Calculated properties

## bare wurtzite ZnO(10-10), surface Zn atom (bonded to 3 O, and to N of the adsorbate; 0.1 Å below the adsorbate-free surface's top heavy atom; one of 2 alike) beside the adsorbed product of the step Sn(NMe2)4 → Sn(NMe2)3* + NMe2*, coverage 0.75 per nm²
HSE06 ΔSCF on r2SCAN+rVV10 geometries results
remark: its lab check passed, but had no case like this; its calibration, in a metal, may not carry over; the product may have lower forms
core-level Zn 2p3/2 binding energy (from the vacuum level of the adsorbate-free surface, calibrated to one measured line): 1026.76 eV